First-principles data

formula; case; functional; remark; result
bare Ru(10-10); MoOCl4 adsorbed, 0.92 nm² cell; r2SCAN+rVV10; "a bond of the adsorbed molecule is much longer than in the gas; r2SCAN+rVV10's magnetism here may be an artefact"; energy of molecular adsorption, with negative values meaning bound -6.32 eV
amorphous MoO3 slab with a surface OH density of 4.1 per nm², modeling the native oxide on molybdenum; "reaction O-[C4H12NSi]* + HfCl4 → O-HfCl3* + [C4H12NSi]Cl at a full inhibitor layer of bis(dimethylamino)dimethylsilane (bound by SiMe2(NMe2)2 + H* → SiC4H12N* + C2H7N; 2.0 per nm²), less one molecule per cell,, 1.46 nm² surface unit cell"; HSE06-D3(BJ)//r2SCAN+rVV10; "not checked against measurements; a surface atom is drawn up, over an unknown barrier; from a constrained structure, not a true saddle; one patch of a glass that a learned potential made; the reference layer relaxed to a lower form"; "ETS − E(separated reactants) 0.64 eV; Ea from the adsorbed state 1.81 eV"
amorphous HfO2 with 6.7 OH per nm²; "reaction [C6H5FN]* + HfCl4 → Cl* + [C6H5FN]HfCl3 at a full inhibitor layer of FC6H4NH2 (bound by FC6H4NH2 + OH* → C6H5NF* + H2O; 3.3 per nm²), 1.19 nm² cell, gas at 10 Pa"; transition-state theory on ωB97M-V//r2SCAN+rVV10; "not checked against measurements; from a constrained structure, not a true saddle; one patch of a glass that a learned potential made; the constraint may raise the top; with estimated vibrations"; lg(k/s⁻¹) for the reaction starting from the adsorbed state, 250 °C 7.2
bare Cu(111); "reaction Ta(NtBu)(NMe2)3 → C10H26N4Ta* + H* (by C-H scission; Ta(NtBu)(NMe2)3 = (tert-butylimido)tris(dimethylamido)tantalum) at a full inhibitor layer of aniline (bound by aniline → C6H6N* + ½ H2; 5.4 per nm²), less one molecule per cell,, 1.48 nm² cell, gas at 10 Pa"; transition-state theory on optB88-vdW//r2SCAN+rVV10; "not checked against measurements; with estimated vibrations"; "Arrhenius activation energy of the surface reaction starting from the adsorbed state at 250 °C 1.80 eV; lg(k/s⁻¹) for the reaction starting from the adsorbed state, 250 °C -6.2; log10 of the reaction probability per surface collision at 250 °C -18.2"
a-WO3 with 4.1 OH/nm² (W native oxide model); "reaction O-H* + MoCl5 → O-MoCl4* + HCl at a full inhibitor layer of ethanol (bound by EtOH + OH* → C2H5O* + H2O; 3.4 per nm²), less one molecule per cell,, lateral cell area 1.46 nm², under 10 Pa of gas"; transition-state theory on rev-vdW-DF2//r2SCAN+rVV10; "not checked against measurements; a lower path may exist; from a constrained structure, not a true saddle; one patch of a glass that a learned potential made; the products lie above the transition state; with estimated vibrations"; "log10(r_net / s⁻¹) per site at 250 °C, competing reactions neglected -4.9; log10(r_net / s⁻¹) per site at 400 °C, competing reactions neglected -3.4; log10(r_net / s⁻¹) per site at 550 °C, competing reactions neglected -2.5"
(101) face of α-cristobalite (SiO2) bearing 4.9 silicon–hydrogen bonds per square nanometer; Mo(CO)6 adsorbed, 1.63 nm² surface unit cell; transition-state theory on r2SCAN+rVV10; not checked against measurements; log10 of the first-order rate constant for molecular desorption in s⁻¹ at 150 °C 12.9
amorphous Si2N2O with 1.7 NH2, 3.4 OH and 3.4 NH per nm²; (1-ethyl-1,4-cyclohexadiene)(ethylbenzene)ruthenium adsorbed, 1.18 nm² cell; rev-vdW-DF2//r2SCAN+rVV10; "not checked against measurements; one patch of a glass that a learned potential made; the slab has a lower form"; energy of molecular adsorption, with negative values meaning bound -0.84 eV
non-crystalline Si3N4 with 4.3 surface NH2 and 4.3 surface NH per square nanometer; "reaction [C5H7O2]* + Ru(cymene)(chd) → [C5H7O2]Ru(cymene)* + chd (Ru(cymene)(chd) = (1,3-cyclohexadiene)(p-cymene)ruthenium) at a full inhibitor layer of acetylacetone (enol) (bound by Hacac + NH2* → C5H7O2* + NH3; 3.4 per nm²), less one molecule per cell,, lateral cell area 1.16 nm², under 10 Pa of gas"; transition-state theory on optB88-vdW//r2SCAN+rVV10; "not checked against measurements; a spectator ligand has slipped on or left its metal; crowded by its periodic images; from a constrained structure, not a true saddle; its edge-sharing tetrahedra may be unusually reactive; one patch of a glass that a learned potential made; the products lie above the transition state; the slab has a lower form; with estimated vibrations"; "log10(r_net / s⁻¹) per site at 150 °C, competing reactions neglected -18.0; log10(r_net / s⁻¹) per site at 250 °C, competing reactions neglected -14.6; log10(r_net / s⁻¹) per site at 350 °C, competing reactions neglected -12.3"